When reacted F2 (split into 2 × F (on Zn)) on wurtzite ZnO(10-10) fluorinated to 11.9 F/nm² (surface coverage 0.75 nm⁻²) is calculated with r2SCAN on r2SCAN+rVV10 geometries (remark: the surface is metastable, as it has a lower form; other products may be lower), the shift of the vacuum level by the adsorbate (relative to the adsorbate-free surface) is -0.24 eV.
When reacted SiH2I2 (split into FH2ISi (with F from the slab, with no bond to the surface) and I (on Si)) on Si(100)-(2×1), with one F on each dimer atom (coverage 0.85 per nm²) is calculated with r2SCAN on r2SCAN+rVV10 geometries (remark: other products may be lower), the shift of the vacuum level by the adsorbate (relative to the adsorbate-free surface) is -0.53 eV.